With BLYP, we obtain for A-type La2O3 (+1% uniaxial deformation along [11-20]) (remark: doubtful) a conduction-band effective mass of 1.46 m_e. With LDA, we obtain for Tl3NbO4 [I-42m] a conduction-band effective mass of 0.84 m_e. Calculations on Te2Se [#186] (+3% uniaxial deformation along [0001]) with rev-vdW-DF2 yield a conduction-band effective mass of 0.09 m_e. Calculations on La2NiCdO6 [R-3] (on the lattice of La2NiZnO6) with r²SCAN yield a conduction-band effective mass of 1.83 m_e. With GGA-PBEsol, we obtain for Li2HSbS4 [#1] (remark: doubtful) a conduction-band effective mass of 0.50 m_e. With GGA-PBEsol, we obtain for LiHfIrSi [#216] a conduction-band effective mass of 0.48 m_e. With GGA-PBEsol, we obtain for LiLuS2 [#166] (-4.5% biaxial strain parallel to (0001)) a conduction-band effective mass of 0.37 m_e. Calculations on wurtsalt ZnZrN2 [#156] with r²SCAN (remark: doubtful) yield a conduction-band effective mass of 1.81 m_e. With LDA+SOC, we obtain for KLaI4 [#123] (remark: doubtful) a conduction-band effective mass of 1.57 m_e. Experimentally, SnO2 (P42/mnm) has an electron mass of 0.3 m_e (density-of-states). Calculations on rutile SnO2 [#136] with HSE06 yield a conduction-band effective mass of 0.23 m_e. With r²SCAN, we obtain for LiLa2FeO6 [#148] (-1.5% uniaxial deformation along [0001]) (remark: not the ground state) a conduction-band effective mass of 1.49 m_e. Calculations on Si2H4O2SSe [#7] (under 2 GPa) with rVV10 (remark: doubtful) yield a conduction-band effective mass of 0.83 m_e.